First-principles data

InGa2Al3P6 (space group P1), Ge substituting for Ga, 1 in 6; HSE06 (remark: doubtful: it includes the strain energy of another functional's geometry); ΔE_sub 2.07 eV
Pt2S2SeTe (space group No. 8), Cr_Pt center (next to 1 S, 2 Se and 3 Te), 1 out of 12; HSE06 (remark: doubtful: it includes the strain energy of another functional's geometry); ΔE_sub -0.12 eV